Calculated properties

## Sr2Ir4Ge3Sb [P-4m2]
DFT (r2SCAN) results
elastic shear modulus: 48.1 GPa
elastic modulus (E): 129 GPa
Poisson's ratio ν: 0.34
D_calc: 10.9 g/cc
B: 133 GPa
universal anisotropic index: 0.16